We ran a dielectric-dependent hybrid + spin-orbit coupling on the K0.5Ag0.5NbO3/SrTiO3 interface (substrate: SrTiO3(001)) and found that its ΔE_v (first layer relative to the second layer) is 0.256 eV, its calculated band gap E_g of the first layer is 2.59 eV and its calculated band gap E_g of the second layer is 3.45 eV. When the Ge/CdS interface (substrate: Ge0.90625Sn0.09375(110)) is calculated with HSE06 + spin-orbit coupling, the ΔE_v (first layer relative to the second layer) is 1.88 eV, the calculated band gap E_g of the first layer is 0.442 eV and the calculated band gap E_g of the second layer is 2.07 eV. Experimentally, the interface of Ge with CdS has a valence band offset of 1.75 eV (in size). When the Al0.1875Ga0.8125N/In0.1875Al0.4375Ga0.375N interface (substrate: Al0.1875Ga0.8125N(10−10)) is calculated with HSE06 + spin-orbit coupling (remark: this method failed a lab check: barrier for holes), the ΔE_v (first layer relative to the second layer) is -0.0400 eV. When K0.5Na0.5TaO3/Ba0.5Pb0.5TiO3 on Ba0.5Pb0.5TiO3(001) is calculated with a dielectric-dependent hybrid + spin-orbit coupling, the ΔE_v (first layer relative to the second layer) is -1.04 eV, the calculated band gap E_g of the first layer is 3.91 eV and the calculated band gap E_g of the second layer is 2.55 eV. When the β-In0.25Ga1.75O3/β-Al0.75Ga1.25O3 interface (substrate: β-Ga2O3(010)) is calculated with a dielectric-dependent hybrid + spin-orbit coupling (remark: this method failed a lab check: barrier for holes), the ΔE_v (first layer relative to the second layer) is -0.0742 eV. When the GaAs0.9375Sb0.0625/Ge interface (substrate: Ge(110)) is calculated with HSE06 + spin-orbit coupling, the ΔE_v (first layer relative to the second layer) is -0.463 eV, the calculated band gap E_g of the first layer is 1.15 eV and the calculated band gap E_g of the second layer is 0.716 eV. When the Hg0.25Cd0.6875Mg0.0625Te/In0.75Al0.25Sb interface (substrate: InSb(110)) is calculated with HSE06 + spin-orbit coupling, the ΔE_v (first layer relative to the second layer) is -0.502 eV, the calculated band gap E_g of the first layer is 0.887 eV and the calculated band gap E_g of the second layer is 0.326 eV. We ran HSE06 + spin-orbit coupling on the Ge/GaP0.5625Sb0.4375 interface (substrate: GaAs(110)) and found that its ΔE_v (first layer relative to the second layer) is 0.276 eV, its calculated band gap E_g of the first layer is 0.711 eV and its calculated band gap E_g of the second layer is 1.21 eV. When the Y0.5Bi0.5InO3/Ba0.5Pb0.5TiO3 interface (substrate: KTaO3(001)) is calculated with a dielectric-dependent hybrid + spin-orbit coupling, the ΔE_v (first layer relative to the second layer) is -0.104 eV, the calculated band gap E_g of the first layer is 4.19 eV and the calculated band gap E_g of the second layer is 2.58 eV. We ran a dielectric-dependent hybrid + spin-orbit coupling on the NaTaO3/PbZr0.25Ge0.75O3 interface (substrate: SrTiO3(001)) and found that its ΔE_v (first layer relative to the second layer) is -1.01 eV, its calculated band gap E_g of the first layer is 4.45 eV and its calculated band gap E_g of the second layer is 3.25 eV. When the Al0.125Ga0.875N/Al0.375Ga0.625N interface (substrate: GaN(10−10)) is calculated with HSE06 + spin-orbit coupling (remark: this method failed a lab check: barrier for holes), the ΔE_v (first layer relative to the second layer) is 0.159 eV. We ran HSE06 + spin-orbit coupling on the ZnO/Mg0.0625Zn0.9375O interface (substrate: ZnO(0001)) (remark: this method failed a lab check: barrier for holes) and found that its ΔE_v (first layer relative to the second layer) is 0.0384 eV. We ran HSE06 + spin-orbit coupling on the GaSb/In0.9375Al0.0625As0.6875Sb0.3125 interface (substrate: InAs(001)) and found that its ΔE_v (first layer relative to the second layer) is 0.270 eV and its calculated band gap E_g of the first layer is 0.610 eV. When Ge/In0.5Al0.5P on Ge(110) is calculated with HSE06 + spin-orbit coupling, the ΔE_v (first layer relative to the second layer) is 1.33 eV, the calculated band gap E_g of the first layer is 0.716 eV and the calculated band gap E_g of the second layer is 2.17 eV. We ran a dielectric-dependent hybrid + spin-orbit coupling on the SrSnO3/SrHfO3 interface (substrate: SrHfO3(001)) and found that its ΔE_v (first layer relative to the second layer) is -0.0992 eV, its calculated band gap E_g of the first layer is 4.11 eV and its calculated band gap E_g of the second layer is 6.44 eV. When β-Al0.75Ga1.25O3/β-Ga2O3 on β-Al0.75Ga1.25O3(010) is calculated with a dielectric-dependent hybrid + spin-orbit coupling (remark: this method failed a lab check: barrier for holes), the ΔE_v (first layer relative to the second layer) is 0.0316 eV. When Mg0.375Zn0.625O/ZnO on ZnO(0001) is calculated with HSE06 + spin-orbit coupling (remark: this method failed a lab check: barrier for holes), the ΔE_v (first layer relative to the second layer) is -0.334 eV. When the ZnO/Mg0.1875Zn0.8125O interface (substrate: In0.375Al0.625N(0001)) is calculated with HSE06 + spin-orbit coupling (remark: this method failed a lab check: barrier for holes), the ΔE_v (first layer relative to the second layer) is 0.143 eV. We ran HSE06 + spin-orbit coupling on the In0.5Al0.5P/ZnSe interface (substrate: Ge(110)) and found that its ΔE_v (first layer relative to the second layer) is 0.257 eV, its calculated band gap E_g of the first layer is 2.17 eV and its calculated band gap E_g of the second layer is 2.32 eV. We ran HSE06 + spin-orbit coupling on the ZnSe/Al0.9375Ga0.0625As interface (substrate: Ge(110)) and found that its ΔE_v (first layer relative to the second layer) is -0.541 eV, its calculated band gap E_g of the first layer is 2.32 eV and its calculated band gap E_g of the second layer is 1.96 eV. We ran a dielectric-dependent hybrid + spin-orbit coupling on SrZr0.5Sn0.5O3/SrSnO3 on KTaO3(001) and found that its ΔE_v (first layer relative to the second layer) is 0.0264 eV, its calculated band gap E_g of the first layer is 6.81 eV and its calculated band gap E_g of the second layer is 4.53 eV. When the Si0.125Ge0.875/AlP0.8125Sb0.1875 interface (substrate: AlAs0.5P0.5(110)) is calculated with HSE06 + spin-orbit coupling, the ΔE_v (first layer relative to the second layer) is 1.08 eV, the calculated band gap E_g of the first layer is 0.772 eV and the calculated band gap E_g of the second layer is 1.54 eV. When the CdS/In0.875Ga0.125As0.5625P0.4375 interface (substrate: InP(110)) is calculated with HSE06 + spin-orbit coupling, the ΔE_v (first layer relative to the second layer) is -1.26 eV, the calculated band gap E_g of the first layer is 2.09 eV and the calculated band gap E_g of the second layer is 0.814 eV. When the K0.5Ag0.5SbO3/KTaO3 interface (substrate: NaTaO3(001)) is calculated with a dielectric-dependent hybrid + spin-orbit coupling, the ΔE_v (first layer relative to the second layer) is 0.734 eV, the calculated band gap E_g of the first layer is 1.20 eV and the calculated band gap E_g of the second layer is 3.87 eV.